Crystal; Symmetry; System; Theory; Remark; Result
CsLiFeS₂; #67; uud spin arrangement; HSE; -; maximum local spin moment 3.406 μB
BaRuSbO₆; #149; -; GGA-PBEsol; -; formation enthalpy -1.75 eV per atom
ScNb₂O₆; #4; -; optB88-vdW; doubtful: it includes the strain energy of another functional's geometry; formation enthalpy -3.20 eV per atom
In₂Au₂Sn₃; #139; [010] axis strained uniaxially by +1%; PET-OMat-S (machine-learned potential); -; cell volume per atom 24.7 A^3/atom
Ag₂ZnSnS₄; #112; -; r²SCAN; -; cell volume per atom 22.9 A^3/atom
C₄Br₄S₃; #2; (010) plane strained biaxially by +0.75%; HSE06+D3; -; longest Br–X distance (X = first-shell neighbor) 2.206 Å
CaFeOTe; P21/m; +2% biaxial strain in the (001) plane, other dimensions held; B3PW91; -; calculated energy band gap 2.79 eV
AgIn₃As₂Te₂; #115; -; GGA-PBEsol; -; frequency of the lowest Γ-point optical mode (negative values denote imaginary frequencies) 28.28 1/cm
Sr₄Li₃AgTe₄F₄; #121; [110] axis strained uniaxially by -1%; r²SCAN; -; "a 6.089 Å; lattice parameter c 19.13 Å; ρ_calc 4.989 g cm⁻³; average distance from each atom to its closest neighbor 2.636 Å; shortest Li–X distance (X in the first shell) 2.739 Å; longest Li–X distance (X = first-shell neighbor) 3.045 Å"
NbMoWReSe8; Pmm2; -0.75% biaxial strain in the (010) plane; GFN1-xTB (tight binding); -; "average DOS within approximately ±0.4 eV of the Fermi level 0.470 states/eV per atom; E_strain 0.641 meV/atom; average of the two in-plane principal stresses (tension taken as positive) -0.920 GPa"
ordered Cs₂Rb₀.₅K₀.₅P; #187; -; GGA-PBEsol; doubtful: the gap is so narrow that the bands may be crossed or inverted; calculated energy band gap 0.10 eV
SrSnSe₂; #8; -; vdW-DF; -; conduction-band effective mass 0.22 m_e